First-principles data

GaIn2Mg3Ca3 (P-62m) | r2SCAN+D3(BJ)-ATM | energy of formation: -0.42 eV per atom
GaPtCa (P-6m2) | MS-PBEl (remark: doubtful: it includes the strain energy of another functional's geometry) | energy of formation: -0.82 eV per atom
Ga3AlSe4TeS (Pm) | PET-OMat-S+D3(BJ) (machine-learned potential) | energy of formation: -0.58 eV per atom
Ga2Al3PAs4 (R3m) | SCAN+rVV10 (remark: doubtful: it includes the strain energy of another functional's geometry) | energy of formation: -0.51 eV per atom